Simulation summary

sapphire (Al2O3), Ga–Mg defect pair (Ga_Al–Mg_Al), charge -1, atom: O with 2 Al at 1.80 to 1.88 Å, 1 Mg at 1.95 Å and 1 Ga at 2.00 Å, 1.9 Å from the defect by DFT (r2SCAN) => Bader charge of O (ground state) -1.58 e, change in the Bader charge of O (from the perfect crystal) 0.10 e